Calculated properties

At the DFT (r2SCAN) level, Ge diffusion in bulk fcc Au (remark: this method missed its lab check) shows an energy of the substitutional Ge above the most stable state of Ge there of 0.00 eV and an energy of the pair of substitutional Ge and a vacancy on Au sites above the most stable state of Ge there of 0.31 eV.